Simulation summary

Q: What does ωB97M-V/C-PCM//B3LYP-D4 give for Ge-Si bond breaking by OH⁻(aq) in SiGe modeled as a GeHF<sub>2</sub>-SiH<sub>3</sub> cluster (3 further explicit waters, etchant at 1 mol/L, associative path) (remark: this method missed its lab check; in ωB97M-V/SMD it lies below a neighboring minimum, so is no barrier from that side)?
A: The ΔG(separated reactants → H-transfer TS3) at 25 °C is 73.5 kJ/mol.

Task: estimate the ωB97M-V/SMD//B3LYP-D4 result for the aqueous cleavage of the Si-O bond of Si(OH)F2-OSiH3 (a cluster model of SiO2) by two HF (3 further explicit waters, etchant at 1 mol/L, its parts already together, associative path) (remark: this method missed its lab check; in ωB97M-V/SMD it lies below a neighboring minimum, so is no barrier from that side).
Answer: Gibbs free energy change at 25 °C from the separated reactants to the third transition state (4 H transfers) 28.3 kJ/mol and G<sub>rel</sub> (TS5, H transfer, 25 °C, zero at separated reactants) -3.3 kJ/mol

Task: estimate the r²SCAN-D4/SMD//B3LYP-D4 result for the aqueous cleavage of the Si-O bond of Si(OH)3-OSi(OH)3 (a cluster model of SiO2) by H2SO4 (3 further explicit waters, etchant at 1 mol/L, its parts already together, associative path) (remark: this method missed its lab check; in ωB97M-V/SMD it lies below a neighboring minimum, so is no barrier from that side).
Answer: G<sub>rel</sub> of the 3rd TS (Si-O bond-breaking step, T = 25 °C, zero at isolated reactants) 54.8 kJ/mol

Task: estimate the LC-ωPBE-D3(BJ)/SMD//B3LYP-D4 result for the aqueous etch step in which H2O, aided by the F⁻ ion, breaks the Si-O bond of the SiO<sub>2</sub> model cluster SiF<sub>3</sub>-OSiH<sub>3</sub> (3 further explicit waters, etchant at 1 mol/L, associative path) (remark: this method missed its lab check; in ωB97M-V/SMD it lies below a neighboring minimum, so is no barrier from that side).
Answer: Gibbs free energy change at 25 °C from the separated reactants to the third transition state (2 H transfers) 1.2 kJ/mol and Gibbs free energy of the fifth transition state (3 H transfers) relative to the separated reactants at 25 °C 18.4 kJ/mol

Q: What does ωB97M-V/SMD//B3LYP-D4 give for Ga–N bond cleavage in Ga(OH)<sub>2</sub>(H<sub>2</sub>O)-NHGa(OH)<sub>2</sub>(H<sub>2</sub>O) (GaN cluster model) by two HF molecules in aqueous solution (3 further explicit waters, etchant at 1 mol/L, its parts already together, a path on which the metal first binds the new group) (remark: this method missed its lab check; no saddle was found, so a constrained structure stands in for it; includes the metal's uptake of water; the metal may hold too few waters; forms with a further bridge, which can be much lower, were left out)?
A: The relative Gibbs energy of TS3 (Ga-N scission and H transfer, 25 °C, separated reactants = 0) is 4.1 kJ/mol.

Q: What does LC-ωPBE-D3(BJ)/SMD//B3LYP-D4 give for the splitting of the Si–N linkage of Si(OSiH<sub>3</sub>)<sub>2</sub>(OH)-NHSiH<sub>3</sub> (a molecular model of silicon oxynitride) by the OH⁻ anion in aqueous media (3 further explicit waters, etchant at 1 mol/L, associative path) (remark: this method missed its lab check; in ωB97M-V/SMD it lies below a neighboring minimum, so is no barrier from that side)?
A: The relative Gibbs energy of TS3 (Si-N scission and H transfer, 25 °C, separated reactants = 0) is 28.9 kJ/mol.

Task: estimate the ωB97M-V/C-PCM//B3LYP-D4 result for Si-Ge bond breaking by HF<sub>2</sub>⁻(aq) in SiGe modeled as a Si(OH)<sub>3</sub>-GeH<sub>3</sub> cluster (3 further explicit waters, etchant at 1 mol/L, associative path) (remark: this method missed its lab check; in ωB97M-V/SMD it lies below a neighboring minimum, so is no barrier from that side).
Answer: ΔG(separated reactants → H-transfer TS3) at 25 °C 11.4 kJ/mol

Task: estimate the r²SCAN-D4/SMD//B3LYP-D4 result for water-induced Si–N bond scission in aqueous Si(CH<sub>3</sub>)(NH<sub>2</sub>)<sub>2</sub>-NHSiH<sub>3</sub> (a molecular model of SiCN) (3 further explicit waters, in pure water, associative path) (remark: this method missed its lab check; in ωB97M-V/SMD it lies below a neighboring minimum, so is no barrier from that side).
Answer: ΔG(separated reactants → H-transfer TS3) at 25 °C 12.9 kJ/mol